Calculated properties

## ScCaLiF$_6$ (P$\bar{6}$)
PBEsol results
incompressibility: 94 GPa

## NS (P21/c)
r2SCAN+D3(BJ) results
remark: without LO-TO splitting
highest-frequency Γ mode without LO–TO splitting: 957 1/cm

## TaGaBa$_2$O$_6$ (Fm$\bar{3}$m)
r2SCAN results
mean atomic volume: 13.1 Å³/atom

## Pt$_3$Zr$_3$Ge$_2$C (I$\bar{4}$m2)
mBEEF results
CBM effective mass: 0.15 m0